DFT results

1. Ir3RhAl12 in Imm2: r²SCAN electronic density of states near the Fermi level (within about 0.4 eV) 0.192 states/eV per atom, mixing energy relative to IrAl3 and RhAl3 in the P63/mmc structure 2.190 meV per atom
2. Ba2NiP (11-20) surface in R3m, #160, 6.1-Å-thick slab: PBEsol+DMFT highest long-lived on-site d-electron moment in the paramagnetic (PM) phase 0.010 μB, maximum equal-time d-shell moment 0.909 μB, mass enhancement m*/m 1.030
3. FePtNi6 in P-6m2: PET-OMat-S (machine-learned potential) C44 58.26 GPa, polycrystalline Poisson's ratio ν (Hill average) 0.318, aggregate compressional wave velocity V_P 5.197 km/s, speed of sound (shear waves, polycrystal) 2.683 km/s, Debye temperature from elastic constants 394.9 K
4. B2CCo2Tm in I4/mmm, #139: PBEsol+DMFT highest long-lived on-site d-electron moment in the paramagnetic (PM) phase 0.238 μB, maximum equal-time d-shell moment 1.434 μB, mass enhancement m*/m 1.400
5. CsMnBiCl6 in P312, (11-20) surface, 10.2 Å film: HSE06 E_vac − E_CBM 3.25 eV
6. Bi2Ge2MgPt7 in Fmmm, #69, Ga incorporated on the Ge sublattice, 1 out of 4: r²SCAN a-axis lattice constant 5.584 Å, length of lattice vector b 5.584 Å, c 30.31 Å, doped-site bond distance d_avg, averaged over the 5 nearest neighbours 2.514 Å, volumetric strain based on volume per atom 0.027 %
7. Fe4Ni5 (100) surface in I4/mmm, #139, 7.5-Å-thick slab: HISS (remark: doubtful: it includes the strain energy of another functional's geometry) γ_surf 1.74 J/m2
8. MgPb4S4Se in Cm, Te substituting for S (site 4 of 4), 1 in 12: HSE06 theoretical largest energy gap near the Fermi level 0.980 eV, theoretical energy of the lowest unoccupied state relative to the highest occupied state 0.980 eV